| formula | system | functional | remark | parent bulk phase energy with the monoclinic (P21/c) bulk set to zero [meV per cation] |
|---|---|---|---|---|
| unsupported 2-cation-layer (001) slab cleaved from ferroelectric o-ZrO₂ (Pca21) | polar axis c, in-plane lattice relaxed, with areas as cut, bare, faces named by its polarization as cut | LDA on r²SCAN+rVV10 geometries | not checked against measurements | 40.1 |
| free-standing Hf₀.₅Zr₀.₅O₂ slab (parent phase: tetragonal P42/nmc, orientation: (001), cation layers: 6) | indexed on a 3.6 × 3.6 × 5.2 Å cell, Hf and Zr in alternate planes, 2×1 cell, bare | one-shot HSE06 on r²SCAN+rVV10 orbitals and geometries | not checked against measurements | 125.5 |